hybrid DFT (HSE06) gives Al substituting for Ga (next to 1 Ga, 1 S and 2 Te) in a sheet of Ga3TeSeS (16.7% Al) (remark: doubtful) an ionization potential of 5.80 eV.

DFT (PBEsol) gives a sheet of 1T-TiTe2 (P-3m1) (2 layers) a density of states within about 0.2 eV of the Fermi level of 0.467 states/eV per atom.

DFT-LDA gives the (100) surface plane of Al1 N1 Ti1 (I-4m2) (6.2 Å thick film) (remark: doubtful: it includes the strain energy of another functional's geometry) a surface energy of 1.55 J/m².

hybrid DFT (HSE06) predicts that the (010) surface plane of C1 Ge1 Si2 (Cm) (6.6 Å thick film) (remark: doubtful: this k-mesh is coarse for a metal) has an ionization potential of 5.11 eV.

SevenNet-l3i5 (machine-learned potential) gives a neutral vacant indium site (site 2 of 3) in As1 Ga4 In3 P6 (Cm) (28-atom supercell, referenced to the pure elements) a defect formation energy of 2.90 eV.

PET-OMat-S (machine-learned potential) predicts that Cu2 La1 Y1 (Fm-3m) has a volume of 22.7 Å³ per atom.

DFT (PBEsol) predicts that lead incorporated on the aluminum sublattice in ordered Fe3Ga0.5Al0.5 (P4/mmm) (1/4 substitution) has a density of states within about 0.4 eV of the Fermi level of 0.669 states/eV per atom, a spin polarisation near the Fermi level of -27.92 %, a net spin moment of the cell of 54.81 μB and a largest spin moment on one atom of 2.363 μB.

DFT (r2SCAN) predicts that the (001) surface of KFeCl4 (P21/c) (14.6 Å film) has an ionization potential of 7.67 eV.

DFT (PBEsol) gives In4AlP4Sb (Cm) (remark: doubtful: it relaxed to a cell whose proportions differ from the given one's by over 8%; without LO-TO splitting) a top optical phonon of 418 cm⁻¹.

DFT (PBEsol) gives Au substituting for Tl in YPdTl (P31m) (1 in 9) a substitution energy of -0.32 eV.

hybrid DFT (HSE06) predicts that a neutral vacant indium site in Ba2 In1 Lu1 Se5 (P21) (supercell size: 36 atoms) (remark: doubtful) has a calculated widest gap near the Fermi level of 1.211 eV.

DFT (PBEsol) gives C3 Nb5 W1 (P3m1) a density of states within about 0.4 eV of the Fermi level of 0.449 states/eV per atom.

DFT (r2SCAN) predicts that Si5Ge3O16 (P1) has a density of 3.509 g/cm³, a mean distance to the nearest neighbour of 1.632 Å, a lattice constant a of 7.237 Å, a lattice constant b of 7.259 Å, a lattice constant c of 7.280 Å and a mean distance from Si to its 4 nearest neighbours of 1.618 Å.

hybrid DFT (HSE06) gives the (110) surface of NiAu4Cu5 (P4/mmm) (8.2 Å film) a work function of 4.76 eV.

WC predicts that the (110) surface plane of Al1 Ta1 Ti1 W1 (P4mm) (11.5 Å thick film) has a density of states within about 0.2 eV of the Fermi level of 0.789 states/eV per atom.

SevenNet-0 (machine-learned potential) gives ordered In0.6Ga0.4As0.4Sb0.6 (I-4m2) a bulk modulus of 40 GPa.

hybrid DFT (HSE06) predicts that a neutral vacant mercury site (site 4 of 4) in ordered Hg0.5Zn0.5Se0.25Te0.75 (Pm) (supercell size: 32 atoms) (remark: doubtful) has a calculated widest gap near the Fermi level of 0.637 eV.

DFT (r2SCAN) gives the (100) surface plane of Ba2 Bi2 In3 (C2/m) (5.8 Å thick film) (remark: doubtful: the k-mesh, or the interpolation on it, may be too coarse) a work function of 3.15 eV.

PBEsol+DMFT gives Co4 Ni4 Pt5 (I4/m) a largest lasting moment of a d shell in the paramagnet of 1.249 μB, a largest instantaneous moment of a d shell of 1.776 μB and a mass enhancement of the quasiparticles of 2.461.

r2SCAN+D3(BJ)-ATM+SOC predicts that Te2 Zr1 (R-3m) has a density of states within about 0.2 eV of the Fermi level of 0.240 states/eV per atom and a mean Fermi velocity of 4.434 10⁵ m/s.

DFT (PBEsol) predicts that the (100) surface plane of Ir1 Si1 Sr1 (P4/nmm) (6.1 Å thick film) has a surface energy of 1.23 J/m².

SevenNet-l3i5 (machine-learned potential) gives Ca1 Cu2 Mg2 (C2/m) a bulk modulus of 42 GPa.

DFT (r2SCAN) gives the (11-20) surface plane of I1 O1 Rb3 (P63/mmc) (7.7 Å thick film) a calculated smallest direct gap of 1.293 eV.

hybrid DFT (HSE06) gives phosphorus incorporated on the carbon sublattice (site 2 of 2) in C3 N2 Zr8 (C2/m) (1/6 substitution) a density of states within about 0.4 eV of the Fermi level of 0.357 states/eV per atom.

DFT (r2SCAN) gives Sb substituting for Ge in Ba4GeP (Fddd) (1 in 4) a substitution energy of -1.37 eV.

rMGGAC predicts that Ir1 Nb2 Si2 (P4/mbm) has a density of states within about 0.2 eV of the Fermi level of 0.766 states/eV per atom.

PET-OMat-S (machine-learned potential) gives a two-dimensional structure of Hf3 S4 Se1 Te1 (Cm) (1L nanosheet) (remark: doubtful: it includes the strain energy of another functional's geometry) an energy of formation of -1.42 eV per atom.

r2SCAN+SOC predicts that silicon incorporated on the gallium sublattice in Ga2 Nb1 Pt9 (P4/mmm) (1/4 substitution) (remark: doubtful: it includes the strain energy of another functional's geometry) has a substitution energy of 0.35 eV.

DFT (PBEsol) gives Ag1 Au9 Cu8 (C2/m) (middle impurity pair) a density of states within about 0.4 eV of the Fermi level of 0.308 states/eV per atom and an interaction energy of the pair (negative for attraction) of -0.062 eV.

DFT (PBEsol) gives C5 Nb1 Si3 Ta1 (P3m1) a density of states within about 0.4 eV of the Fermi level of 0.338 states/eV per atom.

DFT (PBEsol) predicts that a neutral vacant silver site (site 1 of 4) in Ag9 Al2 Sn1 (P4/mmm) (supercell size: 24 atoms) has a density of states within about 0.4 eV of the Fermi level of 0.323 states/eV per atom.

r2SCAN+SOC gives a neutral vacant indium site in Cu1 In2 Pd5 (Pbam) (32-atom supercell, referenced to the pure elements) (remark: doubtful: it includes the strain energy of another functional's geometry) a defect formation energy of 3.16 eV.